We ran r2SCAN meta-GGA on an O atom (bonded to 3 In and 1 Ga; 3.12 Å from the defect) at an O vacancy (charge +2; the missing O was bonded to 1 In, 1 Ga and 1 Zn; nearest metals In at 2.5 Å, Zn at 2.7 Å, Ga at 2.8 Å, Zn at 3.0 Å and In at 3.1 Å) in reduced-density amorphous InGaZnO₄ (ρ = 5.24 g cm⁻³) (remark: not checked against measurements; a learned potential made the glass; without the cell's charged background, about 0.2 eV higher per unit of positive charge; with the core hole its sign may differ) and found that its ΔEB(O 1s, initial state) with respect to the pristine-film O average is 0.73 eV and its initial-state ΔBE(O 1s) vs. the same atom without the defect is 0.38 eV.